Computed values

## GaBr2I (space group C2/m)
r²SCAN+rVV10 results
mean distance d_avg of the 10 nearest atoms from the Ga site: 3.418 Å